[AM05] B3P2Sb (P3m1, No. 156), (0001)-plane biaxial strain: +1.5%, cell clamped out of plane: calculated band gap = 0.30 eV
[DFT-PBEsol] Sr6Al4As5P3 (P1, No. 1): longitudinal speed of sound in a polycrystal = 4.760 km/s, transverse speed of sound in a polycrystal = 2.722 km/s, elastic Debye temperature = 305.9 K